| formula | space group | method | net magnetic moment [μB/atom] |
|---|---|---|---|
| Ba4Sr2Mg2MnHfMo2O18 | Immm | r2SCAN+U | 0.00 |